Computed values

When a BaF2(111) [Fm-3m]/InSe(0001) [R3m] junction is calculated with r2SCAN+rVV10, the work of separation is 0.216 J/m², the shortest distance across is 3.08 Å and the interface dipole is -0.240 eV.
We ran r2SCAN+rVV10 with HSE06 band edges on R-3m Bi2Se3(0001) on R-3 ZnGeO3(0001) and found that its valence offset (film less substrate) is 1.13 eV and its conduction offset (film less substrate) is -3.11 eV.
When the interface between TiSi2 and BAs(110) is calculated with r2SCAN with HSE06 band edges (remark: this method failed a lab check: a barrier's change between two contacts on one III–V crystal; this method failed a lab check: a barrier's change between two nitrides or other such compounds on Si or Ge), the electron barrier is 1.33 eV and the hole barrier is 0.429 eV.
When hexagonal TaNbN2 in No. 187 is calculated with r2SCAN meta-GGA, the magnetic moment is 0.0 μB/atom.
When the GaP(110) [F-43m]/CeO2(110) [Fm-3m] heterointerface is calculated with r2SCAN+rVV10 with HSE06 band edges, the valence offset (film less substrate) is 2.58 eV and the conduction offset (film less substrate) is 1.32 eV.
We ran r2SCAN meta-GGA on strontium in copper at 800 K and found that its free energy of segregation to grain boundaries is -1.95 eV, its segregation energy at the deepest site is -2.33 eV and its volume added per dissolved atom is 20.6 Å³.
We ran r2SCAN meta-GGA on the tetragonal Ca3MgHf2Zr2O12 (001) surface in No. 86 and found that its surface energy is 1.8 J/m2.
We ran a dielectric-dependent hybrid with spin–orbit coupling on the interface of NaSbO3 with AgNbO3, pseudomorphic on NdGaO3(001) and found that its hole barrier from the first layer into the second is -1.82 eV, its calculated first layer's gap is 3.60 eV and its calculated second layer's gap is 2.06 eV.